Formula & Symmetry & Functional & Result \\
\hline
CsBiCuBr6 & P1 & r²SCAN+U+rVV10 & absolute value of the spin moment μ$_{S}$ at the Cu site (SOC included) 0.46 μ_B; total spin moment (SOC included) 0.99 μB per formula unit \\
monoclinic OsKONCl$_{5}$ & P2$_{1}$/m & r²SCAN+rVV10 & absolute value of the spin moment μ$_{S}$ at the Os site (SOC included) 0.37 μ_B \\
triclinic W$_{2}$NbMnLi$_{4}$O$_{12}$ & P1 & r²SCAN+U & absolute value of the spin moment μ$_{S}$ at the Mn site (SOC included) 3.33 μ_B \\
Eu3SbN & Pm-3m & r²SCAN+rVV10 & absolute value of the spin moment μ$_{S}$ at the Eu site (SOC included) 6.60 μ_B; absolute value of the spin moment μ$_{S}$ at the N site (SOC included) 0.29 μ_B; total spin moment (SOC included) 20.90 μB per formula unit \\